{"formula": "GaAlBi2", "sg": "Pmm2", "case": "-3% biaxial strain in the (001) plane", "xc": "r2SCAN", "longest Ga–neighbour distance in the first coordination sphere [Å]": 2.724, "strain along the (001) plane normal [%]": 2.825}
{"formula": "NiAu2AgIn2", "sg": "R3m", "xc": "HSE06", "calculated band gap [eV]": 0.00}
{"formula": "Hf6PtSn", "sg": "R-3", "xc": "r2SCAN", "calculated band gap [eV]": 0.00}
{"formula": "MoPt7", "sg": "I4/mmm", "xc": "MACE-MPA-0 (machine-learned potential)", "formation energy [eV/atom]": -0.17}
{"formula": "C6H12S2", "sg": "P-1", "case": "at 1.5 GPa", "xc": "M06-SX", "calculated band gap [eV]": 3.62}
{"formula": "Ti3NbCoAl5", "sg": "P4mm", "case": "-3% uniaxial strain along [001], other dimensions held", "xc": "r2SCAN", "average nearest-neighbour interatomic distance [Å]": 2.683, "minimum first-shell coordination distance d_min of Co [Å]": 2.421, "longest Co–neighbour distance in the first coordination sphere [Å]": 2.424}
{"formula": "post-perovskite MgGeO3", "sg": "Cmcm", "case": "+2% biaxial strain in the (100) plane", "xc": "MN15-L", "optical transition energy (median) [eV]": 11.81}
{"formula": "TaNi4Al5", "sg": "P4/mmm", "case": "+1% biaxial strain in the (001) plane", "xc": "PBEsol", "volume [Å³ per atom]": 12.7}
{"formula": "Ti4Mo", "sg": "I4/m", "xc": "PBEsol", "volume [Å³ per atom]": 16.2}
{"formula": "PdTaF6", "sg": "Fm-3m", "case": "at 4 GPa", "xc": "optB88-vdW", "remark": "doubtful: the average over energy may be far from the value at the Fermi level itself, and can even change the other way", "density of states within about 0.2 eV of the Fermi energy [states/eV per atom]": 0.962}
{"formula": "AsInS2", "sg": "R3m", "xc": "r2SCAN", "calculated band gap [eV]": 0.96}
{"formula": "Hf9Pd11", "sg": "I4/m", "xc": "PBEsol", "formation energy [eV/atom]": -0.68}
{"formula": "Li3CeSb2", "sg": "P-3m1", "case": "+3.6% shear strain between [11-20] and [1-100]", "xc": "r2SCAN", "strong-absorption onset (α = 10 μm⁻¹) [eV]": 1.367, "reflectance at 589 nm [%]": 40.99, "refractive index at a wavelength of 589 nm": 3.815, "extinction coefficient κ (λ = 589 nm)": 1.636, "refractive index at a wavelength of 193 nm": 1.114, "extinction coefficient κ (λ = 193 nm)": 2.304}
{"formula": "MgCdHg2Te4", "sg": "Pmm2", "xc": "r2SCAN+D3(BJ)", "calculated direct gap Eg,dir [eV]": 0.694}
{"formula": "Cs2SrSnGeTe4", "sg": "Cm", "xc": "AM05", "harmonic mean of the directional hole effective masses [mₑ]": 0.508}
{"formula": "Rh4NiSi2", "sg": "R-3m", "xc": "PBEsol", "lowest zone-centre optic mode frequency (negative when imaginary) [cm-1]": 141.9}
{"formula": "C7H5Br2NO2", "sg": "P-1", "case": "+1% uniaxial strain along [010]", "xc": "HSE06+D3(BJ)", "calculated direct gap Eg,dir [eV]": 3.765, "harmonic mean of the directional hole effective masses [mₑ]": 2.503}
{"formula": "ZrCrSb", "sg": "Pnma", "xc": "TM", "magnetic moment [μB per atom]": 0.00}
{"formula": "MgNi2O4", "sg": "I41/a", "case": "spins ferromagnetic", "xc": "PBEsol", "a [Å]": 5.841, "lattice parameter c [Å]": 8.072, "crystallographic density Dx [g cm⁻³]": 4.961, "average nearest-neighbour interatomic distance [Å]": 1.885}
{"formula": "ScVNO", "sg": "P4/mmm", "xc": "PBEsol", "volume [Å³ per atom]": 10.1}
{"formula": "Mg3Cd2S5", "sg": "R3m", "xc": "HSE06", "calculated band gap [eV]": 2.74}
{"formula": "TiTa3Co7Cu", "sg": "P3m1", "xc": "PET-OMat-S (machine-learned potential)", "lowest zone-centre optic mode frequency (negative when imaginary) [cm-1]": -34.72}
{"formula": "AgInOS", "sg": "P21/c", "xc": "PBEsol", "average nearest-neighbor distance at the 3-coordinate In site [Å]": 2.206}
{"formula": "C20H12I2N4O4", "sg": "Cc", "xc": "PBEsol+D3", "calculated direct gap Eg,dir [eV]": 1.064}